O6Pb2SnTi [P4mm], -4.5% equibiaxial strain in (001); PBE; a-axis lattice constant 5.414 Å; unit-cell edge length c 5.043 Å; ρ 7.606 g/cc; mean nearest-neighbor separation 2.033 Å; minimum distance from Ti to its nearest neighbors 1.741 Å; first-shell Ti bond distance (max.) 1.741 Å
C2HfSi [P3m1], uniaxial [0001] strain of -2%; AM05; energy difference ΔE with respect to the unstrained lattice 2.205 meV/atom; uniaxial normal stress (compression negative) -2.587 GPa
CaN2Ti [P-6m2]; PBEsol (remark: doubtful); density of states N(E) averaged over approximately EF ± 0.2 eV 0.061 states/eV per atom
HfN3Ru2 [P-3m1]; r²SCAN; ρ 11.44 g/cc; mean nearest-neighbor separation 2.159 Å; a-axis lattice constant 3.246 Å; unit-cell edge length c 6.723 Å; average distance from the Ru site to its 6 nearest neighbors 2.163 Å